Q: What does HSE06+D3 give for C$_7$H$_6$ClNO$_2$ (space group P$\bar{1}$, #2) (at a pressure of 3 GPa)?
A: The maximum first-shell H–neighbour separation r$_{max}$ is 1.086 angstrom and the volume change is -14.34 %.